- Ni2CuIn4 [No. 166], at the lattice parameters of Ni2AuIn4: r2SCAN average DOS within approximately ±0.2 eV of the Fermi level 0.494 states/eV per atom, G_VRH 22.08 GPa, Young's modulus (Voigt–Reuss–Hill average) 59.69 GPa, elastic stiffness coefficient c11 91.90 GPa, elastic stiffness coefficient c12 58.01 GPa, elastic stiffness coefficient c13 54.08 GPa
- In3Ga4AlAs8 [Pm]: PBEsol calculated band-gap energy 0.00 eV
- Co4PtNi4 [No. 139], uniaxially strained by -1.2% along [100]: PBEsol+DMFT maximum PM-phase persistent d-shell moment 1.071 μ_B, maximum equal-time d-shell moment 1.700 μ_B, quasi-particle mass in units of the bare band mass 2.482
- La2Sc4Bi2S [No. 8]: MACE-MPA-0 (machine-learned potential) lowest optical phonon frequency at Γ (imaginary shown as negative) 46.43 1/cm
- Pd2BiTe [No. 187], uniaxially strained by -2.4% along [1-100]: r2SCAN mean strain normal to the load axis 0.974 %
- MnNi5Cu6 [No. 71]: SevenNet-0 (machine-learned potential) (remark: without LO-TO splitting) highest optical phonon frequency at Γ 257 1/cm
- Mg6TiO8 [No. 225]: HSE06 a-axis lattice constant 8.418 Å, ρ_calc 3.581 g cm⁻³, mean nearest-neighbour (NN) spacing 2.031 Å
- Mn4FeRu3Ni4Ga4 [No. 215], uniaxially strained by +1.5% along [111]: CHGNet 0.3.0 (machine-learned potential) energy difference ΔE with respect to the unstrained lattice 0.523 meV per atom, σ (uniaxial, tension positive) 1.574 GPa